Task: estimate the r2SCAN shifted to the HSE06 gap result for RhPSe in P213, No. 198.
Answer: refractive index at long wavelengths 3.97, electronic permittivity 15.7, refractive index at 589 nm 5.18, onset of direct absorption at 1 per μm 2.11 eV, calculated onset above band gap 0.26 eV and onset of direct absorption at 10 per μm 2.34 eV

Q: What does r2SCAN give for BiTeO4F in C2/m, No. 12?
A: The electron mass (along b) is 0.54 m_e, the electron mass (at 6° from c) is 0.74 m_e and the electron mass (at 6° from the normal to the bc plane) is 2.8 m_e.

Task: estimate the r2SCAN result for IrRhNiW in I-4m2, No. 119.
Answer: shear modulus 146 GPa, Young's modulus 379 GPa, Poisson ratio 0.30, density 16.5 g/cm³, hydrostatic bulk modulus 316 GPa and universal anisotropy index 0.57

Q: What does r2SCAN give for Pd2CaSr4 in Ima2, No. 46?
A: The mean Bader basin volume (Sr) is 30.9 Å³, the mean Bader basin volume (Ca) is 42.5 Å³ and the mean Bader basin volume (Pd) is 51.3 Å³.

Q: What does r2SCAN give for RhAlCdS4 in P4122, No. 91?
A: The electrons per atom (filled shells, Cd 4d) is 10, the band centre from the valence band top (filled shells, Cd 4d) is -7.98 eV, the electrons per atom (filled shells, Al 3p) is 1.7, the electrons per atom (filled shells, Rh 4d) is 7.8, the band centre from the valence band top (filled shells, Rh 4d) is -2.07 eV and the electrons per atom (filled shells, S 3p) is 4.7.

Task: estimate the r2SCAN result for PaSrLi2F8 in I-4, No. 82.
Answer: mean Bader basin volume (Li) 3.1 Å³, mean Bader basin volume (Sr) 15.9 Å³, mean Bader basin volume (Pa) 16.1 Å³ and mean Bader basin volume (F) 15.2 Å³

Task: estimate the r2SCAN+rVV10 result for GaSeF in Pnnm, No. 58.
Answer: hole density of states mass 2.6 m_e, effective density of valence states at 300 K 1.1e+20 per cm³ and distance to the next valence band 0.05 eV

Q: What does r2SCAN give for Bi3O10As2 in P-1, No. 2?
A: The mean Bader charge (Bi) is 2.12 e, the mean Bader charge (As) is 2.82 e and the mean Bader charge (O) is -1.20 e.